DFT results

compound	space group	system	observed	method	remark	me* [m_e]
SiO2	I4_1/amd, no. 141	-	SiO2 (amorphous): electron mass = 0.5 m_e (film, tunnelling effective mass, thermally grown thin oxide, Fowler-Nordheim tunnelling)	optB88-vdW	-	0.45
CO2	Pbcn, no. 60	external pressure of 1.5 GPa	-	r²SCAN-L	-	0.75
Zn2Ga3AlO8	R-3m	+1.8% shear strain between [1-100] and [0001]	-	mBJ	-	0.37
Mg3S2Te	Immm, no. 71	-	-	r²SCAN	doubtful	0.31
SrBaSbCl	R3m, no. 160	-	-	PBEsol+D3(BJ)	-	0.36
V2MoO8	Cmm2	-	-	GGA-PBEsol	-	0.88
BaSrLaTaO6	Cm	-3% uniaxial strain along [001]	-	GGA-PBEsol	-	0.81
SnZn4Se5	I-4m2	-	-	r²SCAN	doubtful	0.51
Zn3LiKO4	Cm, no. 8	under biaxial strain of +1.5% in the (001) plane	-	LDA	doubtful: the differences between the cells may be largely numerical noise or rounding	0.29
ZrHfCd2N4	P2/m, no. 10	in the Mg2HfZrN4 lattice	-	LDA+U	doubtful	0.93
beta-Lu2Si2O7	-	external pressure of 3 GPa	-	LDA	-	0.48
SrMoS4	I41/amd	-	-	vdW-DF-cx	-	0.55
SnCl2F	I4/mmm, no. 139	external pressure of 4 GPa	-	GGA-PBEsol	-	0.23
Al2AuS3I	Cm, no. 8	-	-	LDA	-	0.20
LiMnBi	P4/nmm	-	-	GGA-PBEsol	doubtful: the gap is so narrow that the bands may be inverted	0.82
WAlN3	Pmc2_1, no. 26	-	-	GGA-PBEsol	-	0.78
GaAlS2Se	Cmc2_1, no. 36	-	-	rev-vdW-DF2	-	0.41
Ni3ZnO7	R-3	+1% biaxial strain in the (0001) plane	-	r²SCAN	-	1.57
Cs2Cu2Cd2Se3S	Cm	+1.5% uniaxial strain along [100]	-	HSE	-	0.29
M-type TaLuO4	-	-	-	SOGGA11	doubtful	1.64
ScY6BN8	P2/m, no. 10	-	-	r²SCAN	-	0.24
Cs2TeCl4Br2	I4/mmm	-	-	SCAN	-	0.55
PbGe2Cl6	C2/m, no. 12	uniaxial strain ∥ [100]: -3%	-	r²SCAN	-	0.53
SnGe6Se3Te4	R3m, no. 160	+1.5% (0001) biaxial strain, out-of-plane dimension fixed	-	r²SCAN+rVV10	doubtful: the result may have an error that comes from the set-up or the analysis	0.28